Simulation summary

compound, symmetry, functional, remark, energy of formation [eV per atom]
Y3Au2Al7, R-3m, SCAN, doubtful: it includes the strain energy of another functional's geometry, -0.74